GAM predicts that NiPtAl2 (space group P4/mmm) (+0.8% [001] uniaxial strain) has a lowest optical phonon frequency at Γ (imaginary shown as negative) of 126.6 cm^-1.